DFT results

r2SCAN meta-GGA predicts that the Co₃YGeB (0001) surface (space group P6/mmm, No. 191) has a specific surface energy of 1.89 J/m². r2SCAN meta-GGA predicts that the niobium iron antimonide half-Heusler (110) surface (spin-unpolarized) has a work function Φ of 4.12 eV. r2SCAN meta-GGA predicts that CuLa₃O₂S₃ (space group Pnma, No. 62) has a net spin moment of 0.00 μ_B/atom. r²SCAN+rVV10 predicts that intermetallic LaGd₃ (space group P6₃/mmc, No. 194) has a Wulff shape elongation of 1.01, a Wulff shape flatness of 1, a dominant facet family's share of the equilibrium crystal shape (ECS) area of 47 %, an average surface energy of the equilibrium crystal shape of 1.04 J/m², an energy of formation for a particle 5 nanometres in size of 0.299 eV atom⁻¹ and an equilibrium morphology sphericity of 0.95. B3LYP gives TiAlBi₅Si₅O₂₁ (space group P1, No. 1) (spin-unpolarized) a calculated smallest direct gap of 4.54 eV and a mass per unit volume of 5.82 g/cm³. r2SCAN meta-GGA predicts that the Sn₃GaCuMgAs₆ (001) surface (space group P2₁, No. 4) (remark: on (001), with the saddle 0.50 eV below the gas) has a kinetic barrier to dissociative adsorption of H₂O gas with the r2SCAN meta-GGA of 0.00 eV. the RPA on a reaction (on r²SCAN's orbitals, with some energies from r²SCAN) gives TiBe₂C₂ (titanium beryllium carbide) (space group P3̄m1, No. 164) (reaction: uptake_O2) (remark: from its rivals) a RPA-calculated energy liberated on incorporation of O₂ of 11.23 eV per molecule. r²SCAN+rVV10 predicts that the (112) surface of LiGaSe2 (space group P-4m2) has an ionization potential (IP) of 6.14 eV. r2SCAN meta-GGA gives Mn₄SiBi₂ (space group I4/mcm, No. 140) a mass per unit volume of 8.26 g/cm³, an energy relative to competing phases of 130 meV atom⁻¹, a cohesion energy of 3.21 eV atom⁻¹ and a total density of states (TDOS) at EF of 0.51 per eV per atom. r2SCAN meta-GGA predicts that a (100)-oriented surface of Hf₂NbSi₂ (hafnium niobium silicide) (space group P4/mbm, No. 127) has a specific surface energy of 2.56 J/m². r²SCAN+U predicts that Co₃CaAs₈O₁₆ (space group P4̄b2, No. 117) has a shear modulus μ of 20 GPa and a Young's modulus of 54 GPa. r2SCAN meta-GGA gives NbCaNaKAs₃ (space group Pnma, No. 62) a shear modulus μ of 18 GPa and a Young's modulus of 47 GPa. r2SCAN meta-GGA predicts that Ta5Ge3 (space group P4mm) has an average surface energy of the equilibrium crystal shape of 1.40 J/m², a dominant facet family's share of the equilibrium crystal shape (ECS) area of 52 %, a Wulff shape flatness of 2.24, a Wulff shape elongation of 1, an equilibrium morphology sphericity of 0.78 and an energy of formation for a particle 5 nanometres in size of 0.034 eV atom⁻¹. HSE06 hybrid DFT predicts that gallium molybdate (space group R3̄, No. 148) has a calculated smallest direct gap of 5.22 eV. r2SCAN meta-GGA gives Li₁₇MnN₆ (lithium manganese nitride) (space group Pmmm, No. 47) a mass per unit volume of 1.62 g/cm³, an energy relative to competing phases of 45 meV atom⁻¹ and a cohesion energy of 2.89 eV atom⁻¹. r2SCAN meta-GGA gives intermetallic ScTc (space group Pm3̄m, No. 221) a bulk modulus B of 129 GPa. the study of a defect (r²SCAN+rVV10, against HSE06's band edges) predicts that interstitial H in YBiAsI3 (space group P3) has an E_f(defect) at EF = (EV + EC)/2 for the most favorable chemical potentials of 0.68 eV. r2SCAN meta-GGA gives intermetallic BaIrZn (space group P6₃/mmc, No. 194) a shear modulus μ of 25 GPa and a Young's modulus of 66 GPa. r²SCAN+rVV10 gives Ba₃₉TcBi₁₆O₁₆ (barium technetium bismuth oxide) (space group I4/mmm, No. 139) a bulk modulus B of 39 GPa. r2SCAN meta-GGA gives LiCuAl₂S₄ (lithium copper aluminum sulfide) (space group P2₁, No. 4) a heat of formation of -1.22 eV atom⁻¹. r2SCAN meta-GGA gives RhIrP (rhodium iridium phosphide) (space group Fm3̄m, No. 225) a shear modulus μ of 100 GPa and a Young's modulus of 268 GPa. r2SCAN meta-GGA predicts that the (110) surface of Mn2TaGa (space group Fm-3m) has a work function Φ of 4.47 eV. r2SCAN meta-GGA predicts that intermetallic KYAu₄ (space group P6/mmm, No. 191) has a mass per unit volume of 9.86 g/cm³, an energy relative to competing phases of 53 meV atom⁻¹, a cohesion energy of 3.69 eV atom⁻¹ and a total density of states (TDOS) at EF of 0.26 per eV per atom. HSE06 hybrid DFT gives calcium diphosphate (space group C2/c, No. 15) a calculated bandgap energy of 7.22 eV. Experiment gives Ca2P2O7 (phase not stated) an optical gap of 8.3 eV. r2SCAN meta-GGA predicts that the double perovskite NbSmSr₂O₆ (111̄) surface has a specific surface energy of 1.10 J/m². r2SCAN meta-GGA predicts that Li₇AsO₂ (space group Fd3̄m, No. 227) has a mass per unit volume of 2.38 g/cm³, an energy relative to competing phases of 137 meV atom⁻¹ and a cohesion energy of 3.34 eV atom⁻¹. r²SCAN+rVV10 gives GdLiGe₃₀Te₂₄Se₈ (space group Cm, No. 8) (remark: the magnetic order is undecided) a largest atomic magnetic moment of 7.00 μB, a magnetization of 0.05 T and an energy of the lowest non-ferromagnetic order relative to the ferromagnetic state of 0.0 meV per magnetic atom. RPBE predicts that a (110)-oriented surface of Cr₂NbO₆ (chromium niobium oxide) (space group P4₂/mnm, No. 136) has an energy of hydrogen adsorption with the revised Perdew–Burke–Ernzerhof (RPBE) functional of -1.09 eV. r²SCAN+rVV10 predicts that La₁₆CoTe₁₅ (lanthanum cobalt telluride) (space group Im3̄m, No. 229) has a heat of formation of -1.72 eV atom⁻¹. r2SCAN meta-GGA gives a (110)-oriented surface of Ac₂GaAlO₆ (actinium gallium aluminum oxide) (space group Fm3̄m, No. 225) a specific surface energy of 1.46 J/m². r²SCAN+U predicts that a (101̄1)-oriented surface of Sr₃Ca₉N₈ (strontium calcium nitride) (space group R3̄, No. 148) has a specific surface energy of 0.84 J/m². r2SCAN meta-GGA predicts that CdBiO₂I (space group Cmcm, No. 63) has a heat of formation of -1.12 eV atom⁻¹.